Computed values

DFT-PBEsol predicts that AlIn₇N₈ in P3m1, trigonal has a computed E_gap (HOMO-LUMO) of 0.000 eV.